trigonal ordered Sn0.25Si0.5Ge0.25 [P3m1, No. 156] / GFN1-xTB (tight binding) / highest zone-centre vibration of the computed cell 373.9 cm⁻¹ / energy of mixing from SnSi3 and SnGe3 in the P3m1 structure -27.55 meV/atom
monoclinic Bi1 Ge2 Sb3 Se8 [Cm, No. 8] / PET-OMat-S (machine-learned potential) / highest zone-centre vibration of the computed cell 217.8 cm⁻¹
Ag2LuB6 [Cmmm] / PET-OMAD-S (machine-learned potential) / highest zone-centre vibration of the computed cell 807.7 cm⁻¹
Zr2SnGeO8 [I-42m] / rigid-ion Morse (force field) / highest zone-centre vibration of the computed cell 884.2 cm⁻¹
orthorhombic Al1 In2 N3 [Cmc2_1, No. 36] / PBEsol / highest zone-centre vibration of the computed cell 679.0 cm⁻¹ / energy of mixing from AlN and InN in the P63mc structure 10.48 meV/atom
cubic Ni1 Sb1 Y1 [F-43m, No. 216] / PET-OMat-S (machine-learned potential) / highest zone-centre vibration of the computed cell 199.4 cm⁻¹
TlScF4 [P4/mmm] / PBEsol / highest zone-centre vibration of the computed cell 637.3 cm⁻¹
tetragonal Hf2 O12 Sr4 Ti1 Zr1 [P4/m, No. 83] / MACE-MPA-0+D3(BJ) (machine-learned potential) / highest zone-centre vibration of the computed cell 832.6 cm⁻¹
tetragonal Al1 Ga2 In1 P4 [I-42m, No. 121] / GFN1-xTB (tight binding) / highest zone-centre vibration of the computed cell 414.1 cm⁻¹ / energy of mixing from InGaP2 and AlGaP2 in the P-4m2 structure -71.00 meV/atom
K3TaNbSbO9 [Amm2] / MACE-MPA-0 (machine-learned potential) / highest zone-centre vibration of the computed cell 821.1 cm⁻¹
Ga8P5N3 [I4/mmm] / MACE-MPA-0 (machine-learned potential) / highest zone-centre vibration of the computed cell 268.8 cm⁻¹
ordered GeSe0.75S0.25, free-standing 2D crystal / PBE / highest zone-centre vibration of the computed cell 292.4 cm⁻¹ / energy of mixing from GeSe and GeS as such sheets 3.510 meV/atom